Calculated properties

Q: What does a mean-field microkinetic model on RPBE//rev-vdW-DF2 (worse than guessing on published processes) give for thermal ALD of CuAl2 on Al-terminated θ-CuAl2(001) from [Cu(Me-amd)]2, then Al(CH3)2Cl, then H2 (doses: 10 Pa for 2 s then 100 Pa for 10 s then 100 Pa for 10 s, with 5 s purges, Me-amd: N,N'-dimethylacetamidinate) (remark: this model missed its lab check; growth from the precursor alone may be false; the precursor already loosens a ligand as it lands; the model has no sink for the precursor's carbon, so any that stays limits growth; saturation is unsure, as dense layers rebuild the surface; growth, off the film's composition, with solid AlN favoured; the co-reactant alone keeps depositing its own metal; not yet steady)?
A: The net Al gain per ALD cycle at a substrate temperature of 300 °C is 3.6 atoms/nm² and the net Cu gain per ALD cycle at a substrate temperature of 300 °C is 0.75 atoms/nm².